{"formula": "Sc2HfO5", "sg": "C2/c", "xc": "SevenNet-0 (machine-learned potential)", "remark": "without LO-TO splitting", "highest zone-center phonon frequency [cm⁻¹]": 701}
{"formula": "C15 NbCr2", "sg": "Fd-3m", "case": "+2.4% uniaxial strain along [110]", "xc": "PET-OMat-S (machine-learned potential)", "remark": "without LO-TO splitting", "highest zone-center phonon frequency [cm⁻¹]": 385}
{"formula": "MgTlAs", "sg": "P4/nmm", "xc": "r²SCAN", "remark": "without LO-TO splitting", "highest zone-center phonon frequency [cm⁻¹]": 268}
{"formula": "Sc2InAl2N5", "sg": "R-3m", "case": "-3.6% biaxial strain in the (0001) plane", "xc": "r²SCAN", "remark": "without LO-TO splitting", "highest zone-center phonon frequency [cm⁻¹]": 785}
{"formula": "TiMo2Co", "sg": "Imm2", "xc": "r²SCAN", "remark": "without LO-TO splitting", "highest zone-center phonon frequency [cm⁻¹]": 295}
{"formula": "TaNbCTe2", "sg": "C2/m", "xc": "r²SCAN+D3(BJ)", "remark": "without LO-TO splitting", "highest zone-center phonon frequency [cm⁻¹]": 583}
{"formula": "BCl3", "sg": "P6_3/m", "xc": "PBEsol+D3", "remark": "without LO-TO splitting", "highest zone-center phonon frequency [cm⁻¹]": 933}
{"formula": "alpha-PbO2-type GeO2", "case": "+1.8% shear strain between [001] and [010]", "xc": "PBEsol", "remark": "without LO-TO splitting", "highest zone-center phonon frequency [cm⁻¹]": 785, "measured": "unstrained GeO2 (rutile, P42/mnm): highest zone-centre phonon = 870 cm⁻¹ (B2g Raman)"}
{"formula": "PdAuNiSn2", "sg": "P3m1", "case": "+0.5% biaxial strain in the (10-10) plane", "xc": "HSE06", "remark": "without LO-TO splitting", "highest zone-center phonon frequency [cm⁻¹]": 209}
{"formula": "Pd2B", "sg": "Pnnm", "case": "+1% uniaxial strain along [001]", "xc": "HSEsol", "remark": "without LO-TO splitting", "highest zone-center phonon frequency [cm⁻¹]": 589}
{"formula": "InGaAs2", "sg": "Cm", "case": "+0.75% biaxial strain in the (001) plane", "xc": "r²SCAN", "remark": "without LO-TO splitting", "highest zone-center phonon frequency [cm⁻¹]": 248}
{"formula": "ordered Sn0.875Si0.125", "sg": "R3m", "case": "-0.75% biaxial strain in the (11-20) plane", "xc": "PBEsol", "remark": "without LO-TO splitting", "highest zone-center phonon frequency [cm⁻¹]": 312}